LAK on r²SCAN geometries run on a-InGaZnO (In:Ga:Zn = 5:1:3), O atom (bonded to 3 In; 3.47 Å from the defect) at an O vacancy (charge 0; the missing O was bonded to 3 In; nearest metals In at 2.0 Å, Zn at 2.2 Å, In at 2.4 Å, In at 2.5 Å and In at 2.9 Å) (remark: such values missed their lab check; a learned potential made the glass; the structure isn't a minimum in HSE06; it may ionize in a larger cell) finished: NQCC C_Q for ¹⁷O = 4.28 MHz
DFT-r2SCAN run on scandium trialuminide [Pm-3m], freestanding 0.71 nm (111) film, 3 layers of atoms, upper face decorated with ordered fluorine adatoms at an areal density of 3.5 nm⁻² finished: optimized spacing between layers 1 and 2, counted from the top surface = 2.385 Å, optimized spacing between layers 2 and 3, counted from the top surface = 2.426 Å
PBEsol on r²SCAN+rVV10 geometries run on Ge-doped rutile TiO2 (1 Ge replacing Ti in 16 formula units), stress-free, space group Fmmm, the ideal rutile cell's axes a ≤ b (remark: not checked against measurements) finished: mean Z*_aa(O) = -3.03 e, ⟨Z*_bb⟩ of O = -3.03 e, ⟨Z*_cc⟩ of O = -3.68 e
scalar-relativistic LDA run on an isolated pair of neutral V and La atoms, lowest electronic state found, relative to the separate atoms (remark: not checked against measurements) finished: interaction energy at a separation of 2.2 Å = -3.738 eV